DFT results

Formula; Symmetry; Functional; Result
monoclinic Ag2 Cu1 O4 Pt1; P2/m; r2SCAN; C46 -0.3 GPa
CaPd2In2; P21/m; r2SCAN; "C44 31.6 GPa; C55 18.0 GPa; C66 23.1 GPa; C15 1.5 GPa; C25 -5.9 GPa; C35 -6.7 GPa"
Bi4F15; R-3c; r2SCAN; "C11 72.8 GPa; C12 36.4 GPa; C13 41.7 GPa; C33 108 GPa; C44 38.5 GPa; C14 14.0 GPa"
trigonal Ca1 Ni2 P2 Y1; P-3m1; r2SCAN; "C11 225 GPa; C12 92.7 GPa; C13 59.5 GPa; C33 146 GPa; C44 52.1 GPa; C14 -2.6 GPa"
Cu2B2Se3S; C2; r2SCAN; "C11 177 GPa; C12 78.2 GPa; C13 54.4 GPa; C22 161 GPa; C23 75.7 GPa; C33 174 GPa"
monoclinic Ge4 Ni2 Zr3; C2/m; r2SCAN; "C11 192 GPa; C12 136 GPa; C13 78.0 GPa; C22 238 GPa; C23 94.3 GPa; C33 266 GPa"
orthorhombic Al3 Ir4 Mn1; Pmmm; r2SCAN; "C11 390 GPa; C12 167 GPa; C13 167 GPa; C22 424 GPa; C23 127 GPa; C33 433 GPa"
monoclinic C4H6Cl2CuN2O2; Pc; r2SCAN+rVV10; "C44 9.4 GPa; C55 11.4 GPa; C66 8.5 GPa; C15 7.6 GPa; C25 1.6 GPa; C35 6.2 GPa"
orthorhombic Cl3 Ga1 Li1; Pnma; r2SCAN; "C44 8.9 GPa; C55 10.5 GPa; C66 10.9 GPa"
orthorhombic Ge4 La2 Pd1 Pt1; Amm2; r2SCAN; "C11 165 GPa; C12 58.7 GPa; C13 80.6 GPa; C22 145 GPa; C23 80.2 GPa; C33 169 GPa"
orthorhombic Cu1 Ga2 Sc1; Cmcm; r2SCAN; "C44 58.6 GPa; C55 96.1 GPa; C66 48.2 GPa"
orthorhombic Cu1 K1 S4 Y2; Cmcm; r2SCAN; "C11 126 GPa; C12 34.2 GPa; C13 26.3 GPa; C22 86.6 GPa; C23 39.8 GPa; C33 109 GPa"